Computed values

formula & symmetry & system & theory & remark & result & lab value \\
\hline
La2PdCuO6 & R-3 & - & DFT (r2SCAN) & - & ΔHf -2.27 eV atom⁻¹ & - \\
CH7F5N6O2S & P-1 & at 1 GPa & RS-DDH & - & calculated VBM–CBM gap 7.12 eV & - \\
Ti10Mn8FeCo & I4/mmm & - & DFT (r2SCAN) & doubtful: the cells may be in different spin or electronic states, so their differences needn't come from the stated change & cell volume per atom 12.9 A^3/atom & - \\
Ag9Cu & P4/m & -1.5% equibiaxial strain in (100) & N12 & - & electronic DOS in a window of about ±0.2 eV centered on the Fermi energy 0.271 states/eV per atom & - \\
Hf2OBr5 & I4/mmm & - & DFT (r2SCAN) & - & ΔHf -1.83 eV atom⁻¹ & - \\
Sc5Co4Pd & P4/mmm & (001) plane strained biaxially by -3%, remaining dimensions unchanged & DFT (PBEsol) & - & electronic DOS in a window of about ±0.2 eV centered on the Fermi energy 0.418 states/eV per atom; half-trace of the in-plane stress tensor (compression negative) -10.14 GPa & - \\
PtTl2F6 & P-3m1 & - & DFT (PBEsol) & - & calculated minimum direct energy gap 2.267 eV & - \\
MnF3 & C2/c & moments alternating up-down-up-down & DFT (r2SCAN) & - & electronic DOS in a window of about ±0.4 eV centered on the Fermi energy 0.603 states/eV per atom; largest atomic spin magnetic moment 3.587 Bohr magnetons; energy difference ΔE with respect to the FM-initialised solution 453.1 meV per Mn atom & MnF3 (monoclinic, C2/c): ordered moment = 4 μB (for Mn, neutron diffraction) \\
Li3NbS2Se2 & Cmm2 & +1.6% biaxial strain in the (100) plane & DFT (r2SCAN) & - & strain energy 0.857 meV atom⁻¹; half-trace of the in-plane stress tensor (compression negative) 0.361 GPa & - \\
HfNbLiCuSn4 & Pmm2 & - & DFT (r2SCAN) & - & electronic DOS in a window of about ±0.2 eV centered on the Fermi energy 0.228 states/eV per atom & - \\
InBP2 & P3m1 & +1.5% equibiaxial strain in (0001) & PET-OMat-S (machine-learned potential) & - & strain energy 2.769 meV atom⁻¹; half-trace of the in-plane stress tensor (compression negative) 1.639 GPa & - \\
LuAlO3 & R3m & - & SevenNet-0+D3(BJ) (machine-learned potential) & - & cell volume per atom 10.0 A^3/atom & - \\
TiNb3W3Al & R3 & ε_[11-20] = +0.75%, uniaxial & DFT (r2SCAN) & - & cell volume per atom 16.7 A^3/atom & - \\
TaW4Cr4 & I4/mmm & (001) plane strained biaxially by +2%, remaining dimensions unchanged & DFT (r2SCAN) & - & calculated VBM–CBM gap 0.00 eV & - \\
LaCoGe & P4/nmm & -2.25% biaxial strain in the (001) plane & DFT (PBEsol) & - & calculated VBM–CBM gap 0.00 eV & - \\
PtZn7Cd & Fmm2 & - & DFT (r2SCAN) & - & electronic DOS in a window of about ±0.2 eV centered on the Fermi energy 0.242 states/eV per atom; modulus of rigidity (Hill average) 24.08 GPa; Hill-averaged Young's modulus 67.12 GPa; Voigt-Reuss-Hill Poisson ratio ν_VRH 0.394; longitudinal wave velocity of the polycrystalline aggregate 3.787 km s⁻¹; S-wave velocity of the polycrystalline material 1.587 km s⁻¹ & - \\